Task: estimate the r2SCAN+rVV10 result for a surface Si atom (bonded to 3 Ge, and to Cl of the adsorbate; 0.5 Å below the adsorbate-free surface's top heavy atom) beside reacted SiHCl3 (split into Cl2HSi (on Ge) and Cl (on Si)) on bare Si0.5Ge0.5(100) in the p(2×2) buckled-dimer reconstruction (coverage 0.82 per nm²) (remark: one random arrangement of the alloy; other products may be lower).
Answer: length of the shortest silicon–germanium bond 2.40 Å, largest bond length d(Si–Ge) 2.45 Å and d(Si–Cl_ads) 2.08 Å